## ordered Hf0.5Ti0.5S2 in No. 164, 2/2 SL
rev-vdW-DF2 results
volume: 20.4 Å³ per atom